HSE06 predicts that LiVF3 (P63/mmc) (on the lattice of LiTaF3) has a calculated VBM–CBM gap of 3.2 eV.